* trigonal AgAlS2(10-10) surface (P3m1): r2SCAN (remark: may be polar) surface formation energy 0.47 J/m^2
* orthorhombic Sb(BF4)F4 (Cmcm): r2SCAN formation energy -2.60 eV atom⁻¹
* triclinic Pd4Ag7Au (P1): r2SCAN+rVV10 magnetic moment 0.00 μB/atom
* rhombohedral CaSb2Te4 (R-3m): r2SCAN+rVV10 donor level depth EC − ED (hydrogenic model) 1.4 meV, effective Bohr radius of a hydrogenic donor 114.4 Å, static dielectric constant for point-charge screening 46.2
* rhombohedral Na2Ba2Mg15(0001) surface (R-3m): r2SCAN+rVV10 surface formation energy 0.73 J/m^2
* orthorhombic Tb2FeCo2 (Immm): r2SCAN ρ 9.08 g cm⁻³, E_hull (compound itself excluded from the hull) 42 meV/atom, electronic density of states at the Fermi level N(EF) 0.64 per eV per atom
* trigonal ordered InSe0.5S0.5 (P3m1): r2SCAN+rVV10 atomic volume 32.2 Å^3/atom
* SnTe5 (P-3m1): r2SCAN+rVV10 ρ 6.46 g cm⁻³, E_hull (compound itself excluded from the hull) 60 meV/atom, cohesion energy 2.70 eV atom⁻¹, electronic density of states at the Fermi level N(EF) 0.17 per eV per atom
* monoclinic BiWSbO6(001) surface (C2), against: GaAs: r2SCAN+rVV10 semi-local DFT ionization potential (IP) 6.80 eV, χ (semilocal DFT) 5.12 eV
* tetragonal Pd15AgSn4 (P4/mmm): r2SCAN ρ 11.37 g cm⁻³, E_hull (compound itself excluded from the hull) 19 meV/atom, cohesion energy 4.27 eV atom⁻¹, electronic density of states at the Fermi level N(EF) 0.59 per eV per atom
* tetragonal CrTiSbO6 (P4_2nm): r2SCAN+U formation energy -2.43 eV atom⁻¹
* GaB15As8P8 (C2), (001) surface: r2SCAN VBM depth below vacuum 4.78 eV
* MnSiO3 (C2/c): HSE06 calculated band gap Eg 4.19 eV
* Rh7Ga (Fm-3m): r2SCAN elongation of the crystal's equilibrium form 1, flatness of the crystal's equilibrium form 1, fractional area of the dominant set of symmetry-equivalent faces on the Wulff polyhedron 60 %, weighted surface energy of the Wulff shape 2.19 J/m^2, formation energy at a particle size of 5 nm 0.060 eV atom⁻¹, equilibrium crystal shape (ECS) sphericity Ψ 0.94
* HgCdTeS (R3m): HSE06+D3 calculated lowest direct bandgap 0.37 eV, calculated SOC-corrected band gap 0.07 eV, ρ 6.80 g cm⁻³, E_hull (compound itself excluded from the hull) 82 meV/atom
* Sc6Ga2N (Fm-3m): r2SCAN (remark: the magnetic order is undecided) magnetic moment 0.12 μB/atom
* A-site-ordered perovskite YCu3Fe4O12(321) surface: r2SCAN surface formation energy 1.27 J/m^2
* rhombohedral MgMn2SnO6 (R3): r2SCAN+U atomic volume 10.8 Å^3/atom
* rhombohedral TbCu3Te3 (R-3): an optimally tuned hybrid (PBE-based) (remark: 4f levels left out) calculated difference between the minimum direct gap and the fundamental gap with the optimally tuned hybrid functional 0.54 eV, SR exact-exchange weight from optimal tuning 31.4 %, second central moment of the Wannier function used in the tuning procedure 3.28 Å²
* rhombohedral In6WO12 (R-3): r2SCAN hole polaron level above the VBM 2.03 eV, stabilisation energy of the self-trapped hole relative to the delocalised hole 0.79 eV, depth of the small hole polaron state localised on oxygen 2.03 eV
* monoclinic Ni5B2 (C2/c): PBEsol magnetic moment 0.00 μB/atom
* CoNb4Te4 (Pbam): r2SCAN+rVV10 modulus of rigidity (G) 18 GPa, Young's modulus E 45 GPa
* monoclinic Ta3WMoAs4 (Cm): r2SCAN atomic volume 17.8 Å^3/atom
* tetragonal Cr2Mn3Ga(001) surface (P4/mmm): r2SCAN surface formation energy 1.43 J/m^2